HSE run on MgZn2GaN3 [R3m] finished: calculated Eg = 1.28 eV
rev-vdW-DF2 run on SnSiS3 [C2/m] finished: calculated Eg = 1.17 eV
r²SCAN run on TiCr2In [#131], no spin finished: calculated Eg = 0.00 eV
HSE run on Na21MgZr12O35(NO2) [#6] finished: calculated Eg = 4.37 eV
HSE run on La3NiInS7 [#173] finished: calculated Eg = 1.94 eV
r²SCAN+rVV10 run on Ru3S5F2 [#63] finished: calculated Eg = 0.63 eV
DD-r²SCANH with spin-orbit coupling run on LiBaCuGeSe4 [#82] finished: calculated Eg = 1.93 eV
HSE run on Li5(O2)6 [#10] finished: calculated Eg = 0.00 eV
r²SCAN run on beta-RbCuC2 finished: calculated Eg = 1.95 eV
r²SCAN run on Y2MgZrO6 [#146] finished: calculated Eg = 5.11 eV
HSE run on CaY2H6 [Immm] finished: calculated Eg = 0.00 eV
r²SCAN run on SrSc2SiO6 [#2] finished: calculated Eg = 4.71 eV